AuPdPtMg (Pmmm), neutral gold vacancy defect, cell size N$_{atoms}$ = 32 / PBEsol / DOS within ~0.4 eV of E$_{F}$ 0.601 states/eV per atom
Ca$_{8}$PN$_{4}$ (F$\bar{4}$3m) / PBEsol (remark: doubtful: the average over energy may be far from the value at the Fermi level itself, and can even change the other way) / DOS within ~0.4 eV of E$_{F}$ 0.196 states/eV per atom
Zr2O (P312), neutral O vacancy (site 3 of 5), 36-atom cell / HSE06 / DOS within ~0.4 eV of E$_{F}$ 0.320 states/eV per atom
Al$_{11}$RhLa (P$\bar{1}$) / r²SCAN-L / DOS within ~0.4 eV of E$_{F}$ 0.407 states/eV per atom